Simulation summary

Formula & Symmetry & Case & Method & Remark & Theoretical energy band gap [eV] \\
\hline
hexagonal ScCo2C & P6222, no. 180 & uniaxially strained by +2.4% along [1-100] & rMS-RPBEl & - & 0.00 \\
CuScTe2 & Pm & on the lattice of CuAlTe2 & rev-vdW-DF2 & - & 0.98 \\
monoclinic Mg8Pt4Pd2LiZn & P2/m, no. 10 & - & HSE12s & - & 0.00 \\
triclinic C10H24Cu2N4O8 & P-1, no. 2 & at 8 GPa & HSE06+D3(BJ) & not the ground state & 3.41 \\
monoclinic Ga3Al2N2Sb3 & Cm, no. 8 & - & PBEsol & - & 0.00 \\
orthorhombic WHfS4 & Cmm2, no. 35 & - & rSCAN & - & 0.00 \\
rhombohedral CeNF & R-3m, no. 166 & - & sX-LDA & - & 2.26 \\
orthorhombic Ta2MoO8 & Cmm2, no. 35 & at 5 GPa & HSE06@PBE & - & 3.01 \\